Calculated properties

Crystal; Symmetry; observed; Functional; Result
AlB4As5; R3m, rhombohedral; -; HSE06; calculated E_gap 0.5 eV
ω-Ta; P6/mmm; Ta (Im-3m): density 16600 kg/m³ (at STP); r2SCAN; "calculated density 16.34 g/cm3; mean nearest-neighbour distance 2.710 angstrom; a-axis length 4.848 angstrom; lattice constant c 2.710 angstrom; average distance from the Ta site to its first coordination shell 2.991 angstrom"